First-principles data

Crystal, Symmetry, Method, Result
TlAuSnTe2 (thallium gold tin telluride), "P2/c, no. 13", r2SCAN+rVV10, Fermi-level DOS including spin-orbit effects 0.07 per eV per atom
Rh2CrSn intermetallic, "I4/mmm, no. 139", r2SCAN, Fermi-level DOS including spin-orbit effects 0.53 per eV per atom
AuLa4SeS2, "P2/m, no. 10", r2SCAN+rVV10, Fermi-level DOS including spin-orbit effects 0.81 per eV per atom
Sr2CuSn3 intermetallic, "Fmmm, no. 69", r2SCAN, Fermi-level DOS including spin-orbit effects 0.20 per eV per atom
IrB3, P-6m2, r2SCAN, Fermi-level DOS including spin-orbit effects 0.38 per eV per atom; cohesive energy E_c including the spin-orbit interaction 6.24 eV atom⁻¹
Am3AsSe2, Immm, r2SCAN+rVV10, Fermi-level DOS including spin-orbit effects 1.52 per eV per atom
La4GeBi2Se, "P2/m, no. 10", r2SCAN+rVV10, Fermi-level DOS including spin-orbit effects 0.14 per eV per atom
CaMg2Au4In intermetallic, "R-3m, no. 166", r2SCAN, Fermi-level DOS including spin-orbit effects 0.33 per eV per atom
Ca2Pd3AuGa4, P-4m2, r2SCAN, Fermi-level DOS including spin-orbit effects 0.50 per eV per atom
PdPt2Ag6, C2/m, r2SCAN, Fermi-level DOS including spin-orbit effects 0.34 per eV per atom
LaPdAuSn intermetallic, "P-6m2, no. 187", r2SCAN, Fermi-level DOS including spin-orbit effects 0.51 per eV per atom
In3Ga8Sn intermetallic, "R3m, no. 160", r2SCAN, Fermi-level DOS including spin-orbit effects 0.46 per eV per atom